Calculated properties

PBEsol run on TaNbWMo [Cmm2], neutral Nb vacancy, 36-atom cell finished: density of electronic states g(E) within roughly 0.4 eV on either side of the Fermi level = 0.747 states/eV per atom
PBEsol run on Al9Ag2CuTi3 [R3] finished: calculated electronic band gap = 0.00 eV
r2SCAN run on Mn3Cr2V4 [P-3m1] finished: formation energy per atom = -0.01 eV/atom
PBEsol+D3(BJ) run on Ag3CuBa2O4 [C2/m] finished: directional harmonic mean hole mass ⟨1/m_h*⟩⁻¹ = 0.652 m0, ΔH_mix relative to BaAg2O2 (I41/amd) and BaCu2O2 (I41/amd) = -2.514 meV atom⁻¹
r2SCAN run on Sc2PBi [R-3m], (11-20) surface, 3.8 Å film finished: average nearest-neighbor distance = 2.599 Å, height difference between the highest and lowest nuclei in the film = 3.013 Å, closest atom–atom distance = 2.498 Å
PBEsol run on WTi2B2 [P4/mbm], (100) face, d_slab = 12.0 Å finished: density of electronic states g(E) within roughly 0.2 eV on either side of the Fermi level = 0.583 states/eV per atom
MS1 run on Sc2Te3 [P2_1/m], (010) face, d_slab = 10.1 Å finished: CBM depth below vacuum = 4.32 eV
r2SCAN run on Sc4Si3GeO14 [R-3m] finished: directional harmonic mean hole mass ⟨1/m_h*⟩⁻¹ = 1.496 m0, optical transition energy (median) = 9.469 eV, ΔH_mix relative to Sc2Si2O7 (Fd-3m) and Sc2Ge2O7 (Fd-3m) = 1.631 meV atom⁻¹
r2SCAN+D3(BJ) run on Sc2Se3 [R-3m] finished: calculated max. energy gap near E_F = 1.500 eV, calculated electronic gap between occupied and empty levels = 1.500 eV; vs measured: Sc2Se3 (Fddd): band gap = 2.13 eV
r2SCAN+rVV10 run on Bi2MnTe4 [P-1], neutral Bi-on-Te antisite (site 3 of 4), pure-element reservoirs, 28-atom supercell (remark: not the ground state; doubtful: it includes the strain energy of another functional's geometry) finished: ΔE_f = 1.06 eV
MACE-MPA-0 (machine-learned potential) run on SrCl4 [P-1] finished: formation energy per atom = -1.61 eV/atom
r2SCAN+D3(BJ) run on PtSnHfS6 [P3m1] finished: unit-cell parameter a = 3.606 Å, cell length c = 17.04 Å
rVV10 run on ZnCdI4 [P-4m2], substitutional Cu on the Zn site, substituted fraction x = 1/4 finished: calculated max. energy gap near E_F = 1.660 eV, calculated electronic gap between occupied and empty levels = 0.000 eV
LDA run on MoTaS3Se [P-3m1], neutral Ta-on-Mo antisite, calculated in a cell of 36 atoms finished: density of electronic states g(E) within roughly 0.4 eV on either side of the Fermi level = 0.435 states/eV per atom
OFR2 run on Fe2RuCa3O9 [P-3m1] finished: calculated electronic band gap = 0.00 eV
HSE06 run on AgFeSc2 [P4/mmm], (110) face, d_slab = 4.4 Å (remark: doubtful: it includes the strain energy of another functional's geometry) finished: surface formation energy = 1.54 J/m²
HSE06 run on PdTi2ZrO [I4/mcm], substitutional C on the O site, substituted fraction x = 1/6 finished: density of electronic states g(E) within roughly 0.4 eV on either side of the Fermi level = 0.567 states/eV per atom
PBEsol+DMFT run on RuSr2NaO6 [P2_1/c], neutral Ru-on-Na antisite, calculated in a cell of 40 atoms finished: largest screened d-shell local moment in the paramagnetic phase = 2.396 Bohr magnetons, largest equal-time local magnetic moment of any d shell = 2.714 Bohr magnetons
PBEsol run on NiGaO3 [R-3] finished: volume = 9.3 Å^3/atom
PBEsol run on InAgTeSe [I2_12_12_1] finished: elastic-constant Debye temperature T_D = 166.3 K
EAM (force field) run on Cu3Ni3Co4 [P3m1] finished: modulus of rigidity (Hill average) = 66.22 GPa, Young's modulus E in the Hill approximation = 173.2 GPa, single-crystal elastic constant C11 = 259.6 GPa, single-crystal elastic constant C12 = 128.1 GPa, single-crystal elastic constant C13 = 77.30 GPa, single-crystal elastic constant C33 = 272.1 GPa
r2SCAN run on Au2Rh7La3 [C2/m] finished: unit-cell parameter a = 9.359 Å, b lattice parameter = 5.403 Å, cell length c = 9.403 Å
LDA run on Cu2CoRu [P4/mmm], (110) face, d_slab = 8.8 Å (remark: doubtful: it includes the strain energy of another functional's geometry) finished: surface formation energy = 2.53 J/m²
MACE-MPA-0 (machine-learned potential) run on Cu8GdYb3 [P-4m2] finished: formation energy per atom = -0.24 eV/atom